| formula | system | functional | remark | shortest N-Si distance from the solute [Å] | shortest N-W distance from the solute [Å] | q_Bader of the N solute [e] | N solute Voronoi volume [Å³] |
|---|---|---|---|---|---|---|---|
| interstitial N at the coincidence interface of tetragonal WSi2(110) with N-terminated TiN(111) | most stable site, one solute atom per 0.71 nm², matched at 4:9 surface cells, rotated by 0.2°, TiN strained by 1.2% and 0.4% | DFT (r2SCAN) | an idealized interface, with no sites tried inside the TiN | 1.80 | 2.27 | -2.13 | 11.3 |